Computed values

Q: What does r²SCAN+rVV10 give for monoclinic Sc5HfC4 (C2/m)?
A: The formation energy is -0.7 eV/atom.